DFT results

Compound & Symmetry & System & Functional & Remark & Result \\
\hline
amorphous In-Zn-O with In:Zn = 1:5 & - & H atom (of a hydroxyl; nearest O at 1.011 and 1.69 Å; its O has Zn at 2.03 Å (which has 4 O), Zn at 2.13 Å (5 O), In at 2.19 Å (5 O)) at interstitial H (charge -1; as a hydroxyl; nearest metals Zn at 2.5 Å, Zn at 2.6 Å, Zn at 2.6 Å, Zn at 2.7 Å and In at 2.7 Å) & LAK on r²SCAN geometries & such values missed their lab check, which had only other elements; a learned potential made the glass; it may ionize in a larger cell; metals trap two of the electrons, and in HSE06 such forms are almost never as stable as charge +1; includes a lasting rearrangement of the glass & ²H QCC (C_Q) 0.169 MHz; η_Q 0.03 \\
amorphous In-Zn oxide (In:Zn = 1:1) & - & O atom (of a hydroxyl; neighbours Zn at 2.07 Å (which has 4 O), Zn at 2.07 Å (4 O), Zn at 2.07 Å (4 O); H at 0.987 Å; 0.99 Å from the defect) at interstitial H (charge +1; as a hydroxyl; nearest metals Zn at 2.3 Å, Zn at 2.3 Å, Zn at 2.6 Å, Zn at 2.9 Å and In at 3.0 Å), 1 eV broadening, energy scale calibrated to ZnO's measured peak & LAK with a full core hole on r²SCAN geometries & not checked against measurements; a learned potential made the glass & O K-edge absorption cross section at the 1st of 2 peaks 1.55 Mb; O K-edge XAS intensity at the top of peak 2 of 2 (as a cross section) 0.45 Mb \\
B3 AlP & - & F interstitial (F_i), charge -1, no free-carrier scattering, 1e20 defects/cm³ & r²SCAN + T-matrix and Boltzmann transport & this method missed its lab check on dopants that give free carriers; the defect's scattering is probably a little low; rough, as an atom is too loosely held to be harmonic & LTC at room temperature with a 20 nm boundary MFP 10.5 W/m·K; LTC at room temperature with a 100 nm boundary MFP 20.2 W/m·K; LTC at room temperature with a 1000 nm boundary MFP 31.8 W/m·K \\
reaction cyclo[C(CH2CH3)CH2CH2CHCH]* → EtCpH* + H* on Al/Ru-terminated RuAl(110) & - & EtCpH: 1-ethylcyclopentadiene & rev-vdW-DF2 & this method missed its lab check & barrier height from the adsorbed reactant to the transition state 0.21 eV \\
Mg_i in amorphous WO3 & - & Fermi level at mid-gap & r²SCAN & not checked against measurements; a learned potential made the glass & q of the most stable charge state 2 e \\
amorphous Ga-Zn-O with Ga:Zn = 1:1 & - & O atom (neighbours Ga at 1.90 Å (which has 4 O), Zn at 2.01 Å (4 O), Zn at 2.06 Å (4 O), Zn at 2.12 Å (4 O)), defect-free, quenched sample 8 & LAK ΔSCF on r²SCAN geometries & not checked against measurements; a learned potential made the glass & E_B(O 1s) − ⟨E_B(O 1s, defect-free film)⟩ 0.30 eV \\
amorphous Ga-Zn-O with Ga:Zn = 5:1 & - & O atom (bonded to 2 Ga and 1 Zn; to 3 Ga and 1 Zn without the defect; 3.19 Å from the defect) at interstitial H (charge +1; as a hydroxyl; nearest metals Ga at 2.4 Å, Ga at 2.4 Å, Ga at 2.6 Å, Zn at 2.7 Å and Zn at 3.1 Å) & HSE06 on r²SCAN geometries & such values missed their lab check; a learned potential made the glass & ¹⁷O quadrupolar coupling constant C_Q 4.48 MHz \\
amorphous In-Ga oxide (In:Ga = 1:2) & - & O atom (bonded to 2 In and 1 Ga; to 1 In and 2 Ga without the defect; 2.37 Å from the defect) at an O vacancy (charge +2; the missing O was bonded to 2 In and 1 Ga; nearest metals Ga at 2.1 Å, In at 2.2 Å, In at 2.4 Å, Ga at 2.9 Å and Ga at 3.4 Å) & HSE06 on r²SCAN geometries & such values missed their lab check; a learned potential made the glass & ¹⁷O quadrupolar coupling constant C_Q 6.21 MHz \\
hafnon (HfSiO4) & - & P dopant on a Si site neighboring a P dopant on a Si site (P_Si–P_Si), charge -1, spin 1/2, about C1 symmetry, nucleus: O with 1 P at 1.72 Å and 2 Hf at 2.11 to 2.12 Å, 1.72 Å from the atom with the most spin, the lower in isotropic coupling's size of 2 such & PBEsol on HSE06 geometries & this charge is never the stable one & isotropic hyperfine parameter a for ¹⁷O -36.6 MHz; ¹⁷O anisotropic hfi parameter (A∥ − a)/2 -12.3 MHz; nuclear quadrupole coupling constant of ¹⁷O -3.50 MHz; net unpaired spin inside the atomic Voronoi polyhedron 0.088 electrons \\
AlOs & No. 221 & Co impurity, rich limits set by the pure elements or spontaneous vacancies, ignoring other compounds & optB86b-vdW on r²SCAN geometries & the same calculation in r2SCAN missed its lab check; this route is in doubt & equilibrium E_a for Os-vacancy-assisted diffusion from the ground-state site, Os-rich 4.15 eV; equilibrium E_a for Al-vacancy-assisted diffusion from the ground-state site, Os-rich 6.83 eV; equilibrium E_a for Os-vacancy-assisted diffusion from the ground-state site, Al-rich 3.41 eV; equilibrium E_a for Al-vacancy-assisted diffusion from the ground-state site, Al-rich 9.04 eV \\
amorphous 2:3:1 indium-gallium-zinc oxide & - & O atom (bonded to 1 In and 2 Ga; 3.88 Å from the defect) at an O vacancy with one H 2.6 Å away (charge -1; as H on metal; the missing O was bonded to 3 In; the metals nearest to the vacant site are In at 1.5 Å, In at 2.0 Å, In at 2.3 Å, Ga at 3.1 Å and Zn at 3.2 Å) & r²SCAN & not checked against measurements; a learned potential made the glass; metals trap two of the electrons, and in HSE06 such forms are almost never as stable as charge +1; without the cell's charged background, about 0.2 eV higher per unit of positive charge; with the core hole its sign may differ & initial-state O 1s core-level binding energy shift relative to the O average in the defect-free film 0.11 eV; O 1s binding energy shift in the initial-state approximation, relative to the same atom without the defect -0.14 eV \\
the gas-phase dissociation As(NMe2)⁺ → As + NMe2⁺ (rearranged) & - & - & ωB97M-V//ωB97X-D3(BJ) & not checked against measurements & dissociation energy at 0 K 1.13 eV \\